First-principles data

crystal & space group & case & method & remark & result \\
\hline
In₂Si₂O₇ & C2/m & (110) surface, film thickness 10.4 Å & GGA-PBEsol & - & CBM depth below vacuum 5.07 eV \\
Ge₂S₃Se & R-3m & - & DFT-LDA & - & ΔE_f -0.29 eV atom⁻¹ \\
Ag₂K₄AsP & Amm2 & - & PET-OMAD-S (machine-learned potential) & - & bulk elastic modulus 22 GPa \\
NbHfC₂ & P4/mmm & point defect Bᵢ⁰, 32-atom supercell, referenced to the pure elements & r²SCAN & doubtful & E_f 2.84 eV \\
SnIn₂Cd₃O₈ & Cm & - & DFT-LDA & - & mean nearest-neighbour (NN) distance of indium for a coordination number of 5 2.082 Å \\
CuAu-ordered GaAlN₂ & - & - & HSE06@PBE & - & computed energy gap 4.18 eV \\
SnGe3 & Pmn21 & (100) surface, 6.3 Å film, hydrogen-capped & GGA-PBE & - & CBM depth below vacuum 3.28 eV \\
SnHgSe₃ & P3m1 & - & PBE+D3(BJ) & - & unit-cell parameter a 3.984 Å; cell parameter along the c axis 9.166 Å; density ρ 7.331 g/cm³; avg. NN distance r_NN 2.731 Å; average interlayer spacing 9.166 Å \\
In3P2Sb & P3m1 & (11-20) surface, 4.3 Å film & DFT-LDA & doubtful: it includes the strain energy of another functional's geometry & surface energy γ 0.55 J m⁻² \\
rock-salt HfN & - & (001) surface, film thickness 11.2 Å & GGA-PBEsol & - & avg. NN distance r_NN 2.203 Å; separation of the film's two opposite outermost atomic planes 9.139 Å; min. internuclear distance 2.139 Å \\
SnGeSiN₄ & P2₁/m & (010) surface, film thickness 7.9 Å & PET-OMat-S (machine-learned potential) & - & surface energy γ 1.71 J m⁻² \\
Al₄As₂S₃ & P-6m2 & - & PBE+D3 & - & ΔE_f -0.50 eV atom⁻¹ \\